{"compound": "α-cristobalite SiO2(101) with 4.9 single silanols per nm²", "system": "surface O atom (bonded to H and Si, and to Hf of the adsorbate; level with the adsorbate-free surface's top heavy atom) beside the adsorbed product of the step O-Hf(C5H5)(NMe2)2* → O-Hf(C5H5)(NMeCH2)* + HNMe2 (earlier: HfCp(NMe2)3 binds at O-H and loses NMe2 as HNMe2), coverage 0.61 per nm²", "method": "r2SCAN on r2SCAN+rVV10 geometries", "remark": "the product may have lower forms", "ground-state partial charge on O from Bader analysis [e]": -1.47, "Bader charge of O with the core hole (hole charge included) [e]": -1.05}
{"compound": "amorphous InGaZnO₄ quenched at 3 K/ps", "system": "O atom (bonded to 2 In and 1 Ga; 3.40 Å from the defect) at an O vacancy holding one H (charge -1; as H on metal; the missing O was bonded to 2 Ga and 1 Zn; nearest metals Ga at 1.6 Å, Zn at 1.7 Å, Ga at 2.1 Å, Ga at 3.1 Å and Zn at 3.5 Å)", "method": "r2SCAN meta-GGA", "remark": "not checked against measurements; a learned potential made the glass; it may ionize in a larger cell; metals trap two of the electrons, and in HSE06 such forms are almost never as stable as charge +1; without the cell's charged background, about 0.2 eV higher per unit of positive charge; with the core hole its sign may differ", "initial-state ΔBE(O 1s) vs. the O mean in the defect-free film [eV]": 0.04, "initial-state oxygen 1s core-electron binding energy minus that of the same atom without the defect [eV]": -0.01}